First-principles data

We ran anisotropic Eliashberg theory in r2SCAN on Rh2Be (I4/mmm) and found that its Tc (anisotropic Eliashberg, r2SCAN) is 3.8 K.
When BaIrSi3 (I4mm) is calculated with anisotropic Eliashberg theory in r2SCAN, the Tc (anisotropic Eliashberg, r2SCAN) is 1.2 K.
We ran anisotropic Eliashberg theory in r2SCAN on CsC8 (P6/mmm) and found that its Tc (anisotropic Eliashberg, r2SCAN) is 0.3 K.
When Sr2RhIr4B4 (Fmmm) is calculated with anisotropic Eliashberg theory in r2SCAN, the Tc (anisotropic Eliashberg, r2SCAN) is 10.3 K.
When Sr4NiPdCu2 (Pm) is calculated with anisotropic Eliashberg theory in r2SCAN, the Tc (anisotropic Eliashberg, r2SCAN) is 0.0 K.
We ran anisotropic Eliashberg theory in r2SCAN on PdAgH (R3m) and found that its Tc (anisotropic Eliashberg, r2SCAN) is 0.6 K.
When MgRhSb (F-43m) is calculated with anisotropic Eliashberg theory in r2SCAN, the Tc (anisotropic Eliashberg, r2SCAN) is 1.0 K.
We ran anisotropic Eliashberg theory in r2SCAN on Th2Tl (I4/mcm) and found that its Tc (anisotropic Eliashberg, r2SCAN) is 0.4 K.
We ran anisotropic Eliashberg theory in r2SCAN on RhBe (Pm-3m) and found that its Tc (anisotropic Eliashberg, r2SCAN) is 0.6 K.
When PaPt5Si (P4/mmm) is calculated with anisotropic Eliashberg theory in r2SCAN, the Tc (anisotropic Eliashberg, r2SCAN) is 0.7 K.
When Zr2TcIr (Fm-3m) is calculated with anisotropic Eliashberg theory in r2SCAN, the Tc (anisotropic Eliashberg, r2SCAN) is 0.0 K.
When Ti7InH4 (P4/mmm) is calculated with anisotropic Eliashberg theory in r2SCAN, the Tc (anisotropic Eliashberg, r2SCAN) is 0.7 K.
When TiN is calculated with anisotropic Eliashberg theory in r2SCAN, the Tc (anisotropic Eliashberg, r2SCAN) is 12.1 K. When it is measured, the superconducting temperature is 5.6 K (rock-salt (B1)).
When Zr2ReTc3 (R-3m) is calculated with anisotropic Eliashberg theory in r2SCAN, the Tc (anisotropic Eliashberg, r2SCAN) is 21.3 K.
When BaAu2Si2 (I4/mmm) is calculated with anisotropic Eliashberg theory in r2SCAN, the Tc (anisotropic Eliashberg, r2SCAN) is 2.0 K.
We ran anisotropic Eliashberg theory in r2SCAN on TiSiS (P4/nmm) and found that its Tc (anisotropic Eliashberg, r2SCAN) is 0.0 K.
When LiPtBe2 (Fm-3m) is calculated with anisotropic Eliashberg theory in r2SCAN, the Tc (anisotropic Eliashberg, r2SCAN) is 3.8 K.
We ran anisotropic Eliashberg theory in r2SCAN on HfZnAl (Imma) and found that its Tc (anisotropic Eliashberg, r2SCAN) is 0.0 K.
When Mo3Re (Fm-3m) is calculated with anisotropic Eliashberg theory in r2SCAN, the Tc (anisotropic Eliashberg, r2SCAN) is 13.6 K. In experiments on Mo3Re (phase not stated), the superconducting temperature is 9.8 K.
We ran anisotropic Eliashberg theory in r2SCAN on SrPtC3 (P6/mmm) and found that its Tc (anisotropic Eliashberg, r2SCAN) is 0.0 K.
We ran anisotropic Eliashberg theory in r2SCAN on Ba2Sr2Sn3Si (Imm2) and found that its Tc (anisotropic Eliashberg, r2SCAN) is 0.0 K.
We ran anisotropic Eliashberg theory in r2SCAN on LaRu2Al2B (P4/mmm) and found that its Tc (anisotropic Eliashberg, r2SCAN) is 0.0 K.
We ran anisotropic Eliashberg theory in r2SCAN on ScMgPd (P-62m) and found that its Tc (anisotropic Eliashberg, r2SCAN) is 2.3 K.
We ran anisotropic Eliashberg theory in r2SCAN on NaBa3N (P63/mmc) and found that its Tc (anisotropic Eliashberg, r2SCAN) is 0.0 K.